Calculated properties

- tetragonal Au10ZnAgSb2 (No. 139): LDA (remark: doubtful: it includes the strain energy of another functional's geometry) ΔH_mix relative to Au5AgSb (P4/mmm) and Au5ZnSb (P4/mmm) 4.711 meV atom⁻¹